We ran ωB97M-V//ωB97X-D3(BJ) on gaseous NiF(dmamp) (name: (1-dimethylamino-2-methyl-2-propoxo)fluoronickel) (remark: the singlet is spin-contaminated, so the true gap may differ much) and found that its triplet-to-singlet electronic energy change is 0.42 eV.

When Mo_Pb in rhombohedral Pb2ZrTiO6 (lead zirconate titanate 50/50) in R3m (3a site, 9-fold coordinated by O, average neighbour distance 2.77 Å, at the chemical potentials giving the lowest formation energy, μ_Mo = -1.9 eV and μ_Pb = 0 eV referenced to the elements) is calculated with r2SCAN with HSE06 band edges (remark: a lower state may be missing; not checked against measurements), the defect formation energy of the -2 charge state for E_F at the valence band edge is 10.17 eV, the defect formation energy of the -3 charge state for E_F at the valence band edge is 13.63 eV, the defect formation energy of the -4 charge state for E_F at the valence band edge is 17.10 eV and the formation energy ΔE_f with the Fermi level at the center of the bandgap is 2.35 eV.

We ran PBEsol on HSE06 geometries on Y_Si in beta-trisilicon tetranitride (charge -2, spin 1/2, about Cs symmetry, nucleus: Si with 4 N at 1.71 to 1.74 Å, 4.63 Å from the atom with the most spin) (remark: this charge is never the stable one; the isotropic part lacks core polarization) and found that its isotropic ²⁹Si hyperfine parameter A_iso is -104 MHz and its anisotropic ²⁹Si hyperfine constant b (A∥ = a + 2b) is -4.37 MHz.

When the N_O defect in a-In-Ga-Zn-O with a cation ratio of In:Ga:Zn = 3:2:1 (E_F = E_CBM, chemical potentials from ½N2 and ½O2, O site with bonds of 1.87 Å to Ga, 2.04 and 2.09 Å to Zn and 2.10 Å to In before substitution) is calculated with DD-PBE0 (remark: a learned potential made the glass; not checked against measurements, and a related check on crystals missed; one site in one model; includes a lasting rearrangement of the glass), the formation energy in charge state +1 is 6.58 eV.

When the gas-phase dissociative ionization e⁻ + Cu(O2CH) → Cu + O2CH⁺ (rearranged) + 2 e⁻ is calculated with r2SCAN-D4//ωB97X-D3(BJ) (remark: not checked against measurements), the thermochemical threshold E_th(0 K) is 11.12 eV.

When the aqueous cleavage of the B-O bond of B(OH)2-OB(OH)2 (a cluster model of B2O3) by HF (3 further explicit waters, etchant at 1 mol/L, associative path) is calculated with r2SCAN-D4/SMD//B3LYP-D4 (remark: this method missed its lab check), the overall free-energy barrier ΔG‡ (25 °C, largest climb from the reactants or any earlier minimum) is 41.8 kJ/mol and the common logarithm of the transition-state theory (TST) rate per bond per second in 1 molar etchant at 25 °C is 5.5.

We ran hybrid DFT (HSE06) on N substituting for O, with F added, near the a-Al2O3/a-InGaZnO4 interface (0.2 Å from interface 1 on the amorphous InGaZnO4 side) (remark: one site in one model; includes a wider rearrangement of the stack; its depth differs with its charge; not checked against measurements) and found that its passivation reaction energy referenced to F2 molecules, with the Fermi level at mid-gap of amorphous InGaZnO4 (negative = exothermic) is -4.44 eV and its ΔE_pass for HF → passivated defect + 1/2 H2, E_F at midgap of a-InGaZnO4 (negative = exothermic) is -1.54 eV.

When hfac* + HCOOH* → Hhfac* + HCOO* on Ir(111) (Hhfac: hexafluoroacetylacetone (enol), hfac: hexafluoroacetylacetonate) is calculated with optB88-vdW//rev-vdW-DF2 (remark: the same calculation in rev-vdW-DF2 missed its lab check; a lower minimum lies just before the saddle; the top lies below the separated reactants or products), the E_a relative to separately adsorbed reactants is -0.14 eV.

When v_Ca in fluorite calcium difluoride (charge -2, atom: F with 3 Ca at 2.25 Å, 2.6 Å from the defect) is calculated with r2SCAN ΔSCF (remark: such values missed their lab check, which had only other elements), the F 1s binding energy shift with respect to the pristine bulk is -1.63 eV, the initial-state contribution to the F 1s core-level shift relative to the perfect crystal is -1.67 eV and the final-state term of the F 1s CLS (referenced to the defect-free bulk) is 0.04 eV.

When the aqueous conversion of [FeF4(H2O)2]⁻ (octahedral, sextet) to [FeF4]⁻ (tetrahedral, sextet) (reaction balanced with liquid water) is calculated with r2SCAN-D4/SMD//B3LYP-D4 with no outer waters (remark: not checked against measurements), the change in standard Gibbs free energy at 25 °C is -2.8 kJ/mol.

We ran scalar-relativistic ωB97M-V on an isolated pair of neutral Si and Xe atoms (lowest electronic state found, spin-unrestricted) (remark: unlike r2SCAN's) and found that its number of excess majority-spin electrons at a distance of 0.25 Å is 0.00.

We ran PBE0-D3(BJ)//ωB97X-D3(BJ) on the gas-phase electron-impact dissociative ionization e + SnCl2(AsH3) → SnCl(AsH3)⁺ + Cl + 2e (remark: not checked against measurements) and found that its thermochemical threshold E_th(0 K) is 10.37 eV.

When N dopant on the O site at the 180° (010) domain wall in orthorhombic Pca2_1 HfO2 (with the tetragonal pattern kept and the polar layers in register, at -1% biaxial strain across the polar axis, charge -1, defect at (0.25, 0.25, 0.25) of the non-polar parent's cell, 4-fold O site, one defect per 53 Å² of wall) is calculated with r2SCAN on r2SCAN+rVV10 geometries (remark: not checked against measurements; uncorrected for its images' field, which can attract the wall), the E_b to the domain wall (positive if attractive) is 0.004 eV and the magnitude of the defect energy difference between the two domains is 0.001 eV.

When B substituting for one Mo atom at a depth of 0.7 Å in Mo(111) is calculated with rev-vdW-DF2 (remark: this method missed its lab check on pure metals), the ΔE_sub (B from BH3(g) − 3/2 H2(g), Mo to Mo(s)) is -0.58 eV and the ΔE_seg (this site minus the equivalent site at 5.2 Å depth) is -1.68 eV.

We ran DFT (r2SCAN) on an O atom (bonded to 1 In and 2 Ga; 3.77 Å from the defect) at an O vacancy (charge 0; the missing O was bonded to 3 Ga; nearest metals Ga at 1.4 Å, Ga at 1.7 Å, Ga at 2.1 Å, Ga at 3.5 Å and Ga at 3.5 Å) in amorphous multicomponent oxide with In, Ga and Zn cations in a mole ratio of 1:3:2 (remark: not checked against measurements; a learned potential made the glass; with the core hole its sign may differ) and found that its O 1s binding energy shift in the initial-state approximation, relative to the O mean in the pristine film is 0.09 eV and its initial-state contribution to the O 1s binding energy shift, referenced to the same atom with no defect present is 0.08 eV.

We ran RPBE//r2SCAN+rVV10 on the reaction O-H* + InMe2(dmp) → O-InMe(dmp)* + CH4 (first ligand exchange; dmp = 3-dimethylaminopropyl) on hydroxylated β-Ga2O3(010) with 5.8 terminal and 5.8 bridging OH/nm² (1.37 nm² surface cell) (remark: not checked against measurements; other bonds change too) and found that its E_rxn (separated products vs. separated reactants) is -0.77 eV, its E(adsorbed products) − E(separated reactants), before desorption is -0.52 eV and its desorption energy E_des (gaseous product) is -0.25 eV.

We ran transition-state theory with Eckart tunneling on r2SCAN-D4//ωB97X-D3(BJ) on the gas-phase oxidative addition of H2 to PtCl2(CO) to form PtH2Cl2(CO) (remark: the same calculation in ωB97M-V missed its lab check on rates; overstated, as the saddle lies below the reactants; may be far slower at low pressure) and found that its log10 of the high-pressure-limit rate constant (cm³ molecule⁻¹ s⁻¹) at 100 °C is -12.2, its log10 of the high-pressure-limit rate constant (cm³ molecule⁻¹ s⁻¹) at 200 °C is -12.0, its log10 of the high-pressure-limit rate constant (cm³ molecule⁻¹ s⁻¹) at 300 °C is -11.9 and its log10 of the high-pressure-limit rate constant (cm³ molecule⁻¹ s⁻¹) at 400 °C is -11.8.

We ran DFT (LDA) on a (100) superlattice of anatase TiO2 and SiO2 (1 and 1 cation planes in turn, stress-free, space group P21/m, the ideal anatase cell's axes, single domain at 0 K and fixed strain) (remark: the same calculation in r2SCAN+rVV10 missed its lab check) and found that its lowest principal static dielectric constant is 10.2, its median eigenvalue of the static permittivity tensor ε_s is 14.8 and its max. principal static k-value is 15.9.

When gaseous TiCl3Br (name: bromotrichlorotitanium) is calculated with binary-encounter-Bethe (BEB) theory on Hartree-Fock orbitals with an ωB97M-V threshold (remark: not checked against measurements; Hartree-Fock's electronic state may differ from DFT's), the total electron ionization cross section at 100 eV is 14.8 Å², the total electron ionization cross section at 200 eV is 11.6 Å², the total electron ionization cross section at 500 eV is 6.69 Å² and the total electron ionization cross section at 1000 eV is 4.03 Å².

When the reaction SiH(NMe2)3 → Si(NMe2)3* + H* (SiH(NMe2)3 = tris(dimethylamino)silane) on bare ruthenium(0001) (at a gas pressure of 10 Pa, in a 1.01 nm² simulation cell) is calculated with transition-state theory on r2SCAN+rVV10 (remark: this method missed its lab check on sticking probabilities; an upper limit; no saddle was found), the base-10 logarithm of the per-site net rate in s⁻¹ at 150 °C, assuming no competing reactions is 4.3, the base-10 logarithm of the per-site net rate in s⁻¹ at 250 °C, assuming no competing reactions is 4.3, the base-10 logarithm of the per-site net rate in s⁻¹ at 350 °C, assuming no competing reactions is 4.2 and the base-10 logarithm of the per-site net rate in s⁻¹ at 450 °C, assuming no competing reactions is 4.2.

When N_O in amorphous In-Ga oxide (In:Ga = 1:1) (O site with Ga–O = 1.83 Å and In–O = 2.11, 2.16 Å before defect formation) is calculated with DD-PBE0 (remark: a learned potential made the glass; not checked against measurements, and a related check on crystals missed; a single hole may be bound too weakly; one site in one model), the effective correlation energy U_eff is 0.16 eV.

When Cu_Zr in monoclinic HfZrO4 (hafnium zirconate) in P2_1 (alloy with ordered site occupancies) is calculated with DFT (r2SCAN) (remark: the spin is unsure), the μ_Cu in the PAW sphere at defect charge state q = +2 is 0.33 μ_B, the μ_Cu in the PAW sphere at defect charge state q = +1 is 0.91 μ_B, the μ_Cu in the PAW sphere at defect charge state q = -1 is 0.91 μ_B and the μ_Cu in the PAW sphere at defect charge state q = -2 is 0.67 μ_B.

When the (N_O + N_O) complex in α-aluminum(III) oxide in R-3c (charge +1, spin 1/2, about C1 symmetry, nucleus: Al with 4 O at 1.76 to 2.22 Å and 2 N at 1.86 to 2.05 Å, 2.05 Å from the atom with the most spin) is calculated with PBEsol on HSE06 geometries, the ∫(ρ↑ − ρ↓) dV over the atom's Voronoi cell is 0.028 electrons.

When the band of the umbrella of SiH3 bonded to Ge (one mode per cell) at the reacting site after the step SiH4(g) → SiH3* + H* (at two bonded surface atoms (bare Ge and bare Ge)) on otherwise hydrogen-terminated Ge(110) surface (cell area 1.4 nm²) is calculated with r2SCAN+rVV10 (remark: not checked against measurements; this method's intensities are noisy on Si and Ge, and weak ones by twofold or more; the product may have lower forms), the integrated IR absorption intensity per cell, polarised along the surface normal is 100 km/mol.